Calculated properties

At the r²SCAN+rVV10 level, Th₂PaPuSe₄ (thorium protactinium plutonium selenide) (space group P2/m) shows a magnitude of the Pa spin magnetic moment with spin-orbit coupling of 0.76 Bohr magnetons and a magnitude of the Pu spin magnetic moment with spin-orbit coupling of 4.84 Bohr magnetons.
According to DFT-r2SCAN, BaPtZn₂Ge (barium platinum zinc germanide) (space group I4mm) has a N(EF) with SOC of 0.37 per eV per atom.
At the r²SCAN+U level, Ag₂ZnNiF₆ (silver zinc nickel fluoride) (space group P-1) shows an E_hull of 1 meV atom⁻¹ and a density of 6.14 g/cc.
At the r²SCAN+rVV10 level, CaCoB (space group P4/nmm) shows a product of resistivity and electron mean free path along the least favourable axis of 105 ×10⁻¹⁶ Ω m².